Simulation summary

ordered Mg$_{0.75}$Cd$_{0.25}$Te (#115)
functional: strained cells' stresses (r²SCAN+rVV10)
longitudinal (P-wave) modulus fed into AMSET: 57 GPa

antiperovskite BiNSr$_{3}$
functional: strained cells' stresses (r²SCAN)
longitudinal (P-wave) modulus fed into AMSET: 101 GPa

Ba2AgInO4 (P4/mbm), temperature: 600, bands: hse06, carriers: holes, doping: 19
functional: strained cells' stresses (r²SCAN)
longitudinal (P-wave) modulus fed into AMSET: 116 GPa

Ba$_{2}$O$_{5}$W (#62)
functional: strained cells' stresses (r²SCAN)
longitudinal (P-wave) modulus fed into AMSET: 154 GPa

Al$_{4}$CdSSb$_{4}$ (#160)
functional: strained cells' stresses (r²SCAN+rVV10)
longitudinal (P-wave) modulus fed into AMSET: 96 GPa

ordered GeSe$_{0.5}$S$_{0.5}$ (#26)
functional: strained cells' stresses (r²SCAN+rVV10)
longitudinal (P-wave) modulus fed into AMSET: 59 GPa

Ag$_{2}$CdSnTe$_{4}$ (#82), temperature: 900, bands: hse06, carriers: electrons, doping: 19
functional: strained cells' stresses (r²SCAN)
longitudinal (P-wave) modulus fed into AMSET: 59 GPa

Ca3Sn2O7 (Cmc21)
functional: strained cells' stresses (r²SCAN)
longitudinal (P-wave) modulus fed into AMSET: 241 GPa